DFT results

According to r2SCAN+rVV10, Bi4O7 (P212121) (no spin) has a volumetric mass density of 9.43 g cm⁻³ and a cohesive energy Ec of 3.99 eV/atom.
According to r2SCAN, ZrOsSn (#189) has a magnetization M of 0.00 μ_B/atom.